Computed values

A (010)-oriented surface of Cs2NH5 (space group Cm, monoclinic) (8.8 Å film) was studied in BLYP+D3(BJ), where its γ_surf equals 0.25 J m⁻².